DFT results

## hafnium zirconate (HfZrO₄) (P2₁/c)
HSE06@PBE results
calculated lowest direct bandgap: 5.646 eV

## Na₃AgO₂ (R-3m)
AM05 results
calculated lowest direct bandgap: 1.615 eV